Simulation summary

Calculations on silicon-germanium bond oxidation by an aqueous etchant of H2O2 plus HF in the Si(GeH3)(OH)2-GeH3 cluster used to model SiGe (extra explicit H2O: 3, etchant: 1 M and preassociated, oxidation: multistep) with LC-ωPBE-D3(BJ)/SMD//B3LYP-D4 (remark: this method missed its lab check; ωB97M-V's barriers for Ge and SiGe are far above those from measured etch rates) yield a Gibbs free energy barrier at 25 °C (largest rise from the reactants or any preceding minimum) of 111.0 kJ mol⁻¹ and a log10 of the Eyring rate constant per bond (s⁻¹) at 25 °C and 1 M preassociated etchant of -6.7.
Calculations on the aqueous-phase attack of the OH⁻ ion that cleaves the Si–N bond of Si(NH2)2F-NHSiH3 (a cluster representing silicon nitride) (with 3 extra explicit water molecules and 1 M etchant, via an associative route) with r2SCAN-D4/SMD//B3LYP-D4 (remark: this method missed its lab check; ωB97M-V's Si-N barriers are far below those from measured etch rates) yield a Gibbs free energy barrier at 25 °C (largest rise from the reactants or any preceding minimum) of 47.8 kJ mol⁻¹ and a log10(k_Eyring/s⁻¹) per bond at 25 °C with 1 mol/L etchant of 4.4.
With LC-ωPBE-D3(BJ)/SMD//B3LYP-D4, we obtain for the aqueous cleavage of the Si-Si bond of SiH2(SiH3)-SiH3 (a cluster model of silicon) by HF2⁻ (3 further explicit waters, etchant at 1 mol/L, associative path) (remark: this method missed its lab check; rough, as its top isn't a saddle) a Gibbs free energy barrier at 25 °C (largest rise from the reactants or any preceding minimum) of 128.0 kJ mol⁻¹ and a log10(k_Eyring/s⁻¹) per bond at 25 °C with 1 mol/L etchant of -9.6.
With r2SCAN-D4/SMD//B3LYP-D4, we obtain for the aqueous-phase attack of the HF2⁻ ion that cleaves the Si–N bond of Si(NHSiH3)(NH2)2-NHSiH3 (a cluster representing silicon nitride) (with 3 extra explicit water molecules and 1 M etchant, via an associative route) (remark: this method missed its lab check; probably overstates the barrier, as another protonated group would leave first; ωB97M-V's Si-N barriers are far below those from measured etch rates) a Gibbs free energy barrier at 25 °C (largest rise from the reactants or any preceding minimum) of 55.8 kJ mol⁻¹ and a log10(k_Eyring/s⁻¹) per bond at 25 °C with 1 mol/L etchant of 3.0.
Calculations on the aqueous cleavage of the Si-O bond of Si(OSiH3)2(CH3)-OSiH3 (a cluster model of a low-k organosilicate) by acetic acid (extra explicit H2O: 3, etchant: 1 mol/L, pathway: direct, no adduct) with r2SCAN-D4/SMD//B3LYP-D4 (remark: this method missed its lab check) yield a Gibbs free energy barrier at 25 °C (largest rise from the reactants or any preceding minimum) of 85.8 kJ mol⁻¹ and a log10(k_Eyring/s⁻¹) per bond at 25 °C with 1 mol/L etchant of -2.2.
Calculations on the aqueous cleavage of the Si-O bond of Si(OH)2-O in the ring Si(OH)2O(Si(OH)2O)3 (a cluster model of SiO2) by H3PO4 (associative alternative to the lowest reaction path identified, at 1 M etchant with 3 more explicit waters) with ωB97M-V/SMD//B3LYP-D4 (remark: this method missed its lab check) yield a Gibbs free energy barrier at 25 °C (largest rise from the reactants or any preceding minimum) of 65.9 kJ mol⁻¹.
With r2SCAN-D4/SMD//B3LYP-D4, we obtain for the aqueous oxidation of the Si-Si bond of Si(SiH3)(CH3)(OH)-SiH3 (a cluster model of silicon with carbon) by HO2⁻ (reactants plus 3 explicit H2O, etchant conc. 1 M, multistep oxidative route) (remark: this method missed its lab check) a Gibbs free energy barrier at 25 °C (largest rise from the reactants or any preceding minimum) of 44.0 kJ mol⁻¹ and a log10(k_Eyring/s⁻¹) per bond at 25 °C with 1 mol/L etchant of 5.1.
Calculations on Si-Si bond oxidation by H2O2 in water (silicon cluster model SiH2(SiH3)-SiH3) (3 further explicit waters, etchant at 1 mol/L, a second alternative to the lowest path found, one-step oxidation) with r2SCAN-D4/SMD//B3LYP-D4 (remark: this method missed its lab check) yield a Gibbs free energy barrier at 25 °C (largest rise from the reactants or any preceding minimum) of 87.6 kJ mol⁻¹.
Calculations on the oxidation of the Si–H bond in the SiGe cluster model Si(GeH3)2(OH)–H by HO2⁻ in water (reactants plus 3 explicit H2O, etchant conc. 1 M, multistep oxidative route) with ωB97M-V/SMD//B3LYP-D4 (remark: this method missed its lab check; probably too high, as this functional overestimates saddles with a long O-O bond) yield a Gibbs free energy barrier at 25 °C (largest rise from the reactants or any preceding minimum) of 70.0 kJ mol⁻¹, a log10(k_Eyring/s⁻¹) per bond at 25 °C with 1 mol/L etchant of 0.5 and a dilute-limit log k at 25 °C (k = second-order Eyring rate constant per bond in M⁻¹ s⁻¹) of 3.1.
With PBE0-D3(BJ)/SMD//B3LYP-D4, we obtain for the aqueous Si(OSiH3)(OH)2-OSiH3 + OH⁻ reaction (Si–O cleavage, SiO2 cluster model) (with 3 extra explicit water molecules and 1 M etchant, via an associative route) (remark: this method missed its lab check) a Gibbs free energy barrier at 25 °C (largest rise from the reactants or any preceding minimum) of 62.0 kJ mol⁻¹ and a log10(k_Eyring/s⁻¹) per bond at 25 °C with 1 mol/L etchant of 1.9.
Calculations on the attack of aqueous F⁻, accompanied by NH4⁺, on SiGe (modeled by the SiH2(GeH3)-GeH3 cluster) with rupture of the Si–Ge bond (with 3 extra waters treated explicitly, 1 mol L⁻¹ preassembled etchant, direct pathway involving no adduct) with ωB97M-V/C-PCM//B3LYP-D4 (remark: this method missed its lab check; rough, as its top isn't a saddle; a lower path may exist; ωB97M-V's barriers for Ge and SiGe are far above those from measured etch rates) yield a Gibbs free energy barrier at 25 °C (largest rise from the reactants or any preceding minimum) of 99.3 kJ mol⁻¹ and a log10 of the Eyring rate constant per bond (s⁻¹) at 25 °C and 1 M preassociated etchant of -4.6.
Calculations on the aqueous cleavage of the Ga-O bond of Ga(OH)2(H2O)-OSn(OH)3 (a cluster model of an oxide of In, Ga, Zn or Sn, such as IGZO or ITO) by OH⁻ (explicit solvation by 3 extra waters, 1 molar etchant, hydrolytic mechanism) with r2SCAN-D4/SMD//B3LYP-D4 (remark: this method missed its lab check; the metal has fewer neighbors than in many solids, so may react far more easily than its film; the metal may hold too few waters; ωB97M-V's barriers on metals are below measured ones; forms with a further bridge, which can be much lower, were left out) yield a Gibbs free energy barrier at 25 °C (largest rise from the reactants or any preceding minimum) of 19.9 kJ mol⁻¹ and a log10(k_Eyring/s⁻¹) per bond at 25 °C with 1 mol/L etchant of 9.3.
Calculations on H3O⁺-assisted cleavage of the Ta–O bond by HF in water for the TaO(OH)2-OTaO(OH)2 cluster model of Ta2O5 (alternative to the lowest reaction path found, bond from metal to entering group formed first, 3 extra explicit waters, c(etchant) = 1 mol/L, etchant fragments already together) with r2SCAN-D4/SMD//B3LYP-D4 (remark: this method missed its lab check; the metal has fewer neighbors than in many solids, so may react far more easily than its film; the metal may hold too few waters; ωB97M-V's barriers on metals are below measured ones; forms with a further bridge, which can be much lower, were left out) yield a Gibbs free energy barrier at 25 °C (largest rise from the reactants or any preceding minimum) of 72.3 kJ mol⁻¹.
With ωB97M-V/C-PCM//B3LYP-D4, we obtain for the Si–Si oxidation reaction between the HO2⁻ anion and the Si(OH)F2–SiH3 molecular cluster model of silicon in water (reactants plus 3 explicit H2O, etchant conc. 1 M, multistep oxidative route) (remark: this method missed its lab check) a Gibbs free energy barrier at 25 °C (largest rise from the reactants or any preceding minimum) of 34.3 kJ mol⁻¹ and a log10(k_Eyring/s⁻¹) per bond at 25 °C with 1 mol/L etchant of 6.8.
With ωB97M-V/C-PCM//B3LYP-D4, we obtain for HF2⁻-induced rupture of the Si–C bond of SiF3-CH2SiH3 (a molecular model of SiC or SiCO) in aqueous media (with 3 extra explicit water molecules and 1 M etchant, via an associative route) (remark: this method missed its lab check) a Gibbs free energy barrier at 25 °C (largest rise from the reactants or any preceding minimum) of 112.0 kJ mol⁻¹ and a log10(k_Eyring/s⁻¹) per bond at 25 °C with 1 mol/L etchant of -6.8.
Calculations on Si(CH3)3–CH3 + H3O⁺(aq) (Si–C acid hydrolysis, low-k OSG cluster model) (3 additional explicit water molecules, 1 M etchant, dissociative pathway) with PBE0-D3(BJ)/SMD//B3LYP-D4 (remark: this method missed its lab check; probably too high, as the hydronium must stay beside the bond) yield a Gibbs free energy barrier at 25 °C (largest rise from the reactants or any preceding minimum) of 149.9 kJ mol⁻¹ and a log10(k_Eyring/s⁻¹) per bond at 25 °C with 1 mol/L etchant of -13.5.
Calculations on the aqueous cleavage of the Hf-O bond of Hf(OH)3-OAl(OH)2(H2O) (a cluster model of doped or mixed HfO2) by HF (1 M etchant, 3 more waters treated explicitly, bond from the metal to the incoming group forms first) with r2SCAN-D4/SMD//B3LYP-D4 (remark: this method missed its lab check; the metal has fewer neighbors than in many solids, so may react far more easily than its film; the metal may hold too few waters; ωB97M-V's barriers on metals are below measured ones; forms with a further bridge, which can be much lower, were left out) yield a Gibbs free energy barrier at 25 °C (largest rise from the reactants or any preceding minimum) of 46.7 kJ mol⁻¹ and a log10(k_Eyring/s⁻¹) per bond at 25 °C with 1 mol/L etchant of 4.6.
With PBE0-D3(BJ)/SMD//B3LYP-D4, we obtain for OH⁻-induced Si–Si bond breaking in water at SiF-Si underneath the dimer of the H-passivated Si9 cage mimicking Si(100) (with 3 extra explicit water molecules and 1 M etchant, via an associative route) (remark: this method missed its lab check) a Gibbs free energy barrier at 25 °C (largest rise from the reactants or any preceding minimum) of 42.4 kJ mol⁻¹ and a log10(k_Eyring/s⁻¹) per bond at 25 °C with 1 mol/L etchant of 5.4.
With LC-ωPBE-D3(BJ)/SMD//B3LYP-D4, we obtain for the cleavage of the Ga–O bond by H2O2 (O–O bond retained) in water for the Ga(OH)F(H2O)-OGa(OH)2(H2O) cluster model of Ga2O3 (with 3 more explicit water molecules and 1 mol dm⁻³ etchant, entering group attaches to the metal first, not the most favourable route found) (remark: this method missed its lab check; the metal has fewer neighbors than in many solids, so may react far more easily than its film; the metal may hold too few waters; ωB97M-V's barriers on metals are below measured ones; forms with a further bridge, which can be much lower, were left out) a Gibbs free energy barrier at 25 °C (largest rise from the reactants or any preceding minimum) of 43.2 kJ mol⁻¹.
Calculations on Si(OH)3–CH3 + HF·H3O⁺ (aqueous Si–C cleavage, low-k OSG cluster model) (microsolvated by 3 additional H2O, c(preassociated etchant) = 1 mol/L, associative path) with r2SCAN-D4/SMD//B3LYP-D4 (remark: this method missed its lab check) yield a Gibbs free energy barrier at 25 °C (largest rise from the reactants or any preceding minimum) of 142.4 kJ mol⁻¹ and a log10 of the Eyring rate constant per bond (s⁻¹) at 25 °C and 1 M preassociated etchant of -12.2.
Calculations on the aqueous cleavage of the Sn-O bond of Sn(CH3)(OH)2-OSn(OH)2CH3 (a cluster model of a tin-oxo resist) by HF2⁻ (with 3 more explicit water molecules and 1 mol dm⁻³ etchant, entering group attaches to the metal first, not the most favourable route found) with ωB97M-V/SMD//B3LYP-D4 (remark: this method missed its lab check; the metal has fewer neighbors than in many solids, so may react far more easily than its film; the metal may hold too few waters; ωB97M-V's barriers on metals are below measured ones; forms with a further bridge, which can be much lower, were left out) yield a Gibbs free energy barrier at 25 °C (largest rise from the reactants or any preceding minimum) of 34.5 kJ mol⁻¹.
Calculations on the cleavage of the B–N bond by HF in water for the B(OH)2-NHSiH3 cluster model of SiBN (associative alternative to the lowest reaction path identified, at 1 M etchant with 3 more explicit waters) with LC-ωPBE-D3(BJ)/SMD//B3LYP-D4 (remark: this method missed its lab check) yield a Gibbs free energy barrier at 25 °C (largest rise from the reactants or any preceding minimum) of 75.2 kJ mol⁻¹.
With ωB97M-V/SMD//B3LYP-D4, we obtain for the aqueous cleavage of the Si-N bond of Si(NH2)(OH)2-NHSiH3 (a cluster model of silicon nitride) by water (helped by H3PO4) (3 further explicit waters, etchant at 1 mol/L, associative path) (remark: this method missed its lab check; probably overstates the barrier, as another protonated group would leave first; ωB97M-V's Si-N barriers are far below those from measured etch rates) a Gibbs free energy barrier at 25 °C (largest rise from the reactants or any preceding minimum, including off-path minima) of 45.1 kJ mol⁻¹ and a log10(k_Eyring/s⁻¹) per bond at 25 °C with 1 mol/L etchant of 4.9.
Calculations on acid hydrolysis of the Si–O bond in the SiO2 cluster model SiF3-OSi(OH)F2 by aqueous H3O⁺ (second alternative to the lowest reaction path found, via an associative mechanism, 3 extra explicit waters, c(etchant) = 1 mol/L) with ωB97M-V/SMD//B3LYP-D4 (remark: this method missed its lab check; probably too high, as the hydronium must stay beside the bond) yield a Gibbs free energy barrier at 25 °C (largest rise from the reactants or any preceding minimum) of 75.7 kJ mol⁻¹.